Simulation summary

Crystal & Case & Method & Remark & Result \\
\hline
oxygen vacancy near the a-Al$_{2}$O$_{3}$/a-InGaZn$_{4}$O$_{7}$ interface & interface 1, depth 3.0 Å into a-Al$_{2}$O$_{3}$, 3 aluminum neighbors & r2SCAN & one site in one model; one charge is only metastable; includes a wider rearrangement of the stack; not converged with the cell's size; the same calculation in HSE06 missed its lab check & transition level above valence band of amorphous InGaZn4O7 (+1/0) 1.77 eV \\
O vacancy with 2 added H atoms near the amorphous HfO$_{2}$/amorphous InGaZn$_{4}$O$_{7}$ interface & 0.2 angstroms inside the HfO$_{2}$ (amorphous) from interface 1 & HISS & one site in one model; one charge is only metastable; a nearby site is lower; a lower state of another sort isn't counted; includes a wider rearrangement of the stack; the same calculation in HSE06 missed its lab check & transition level above valence band of amorphous InGaZn4O7 (+2/+1) 6.92 eV; transition level above valence band of amorphous InGaZn4O7 (+2/0) 4.33 eV \\